crystal & case & functional & remark & defect transition level (-1/-2) above EV of In0.5Ga0.5As [eV] \\
\hline
an O vacancy near the interface of Al2O3 on In0.5Ga0.5As(110) & 0.8 Å into the amorphous Al2O3 from interface 2, the lower (110) face of In0.5Ga0.5As against Al2O3, at a site bonded to 2 Al + 1 Ga & TASK & one site in one model; one charge is only metastable; includes a wider rearrangement of the stack; not converged with the cell's size; the same calculation in HSE06 missed its lab check & 1.21 \\